DFT results

VC (space group Fm-3m), on the lattice of TaC / PBE / K0: 105 GPa
ordered GaP₀.₇₅Sb₀.₂₅ (space group Amm2) / LDA / K0: 76 GPa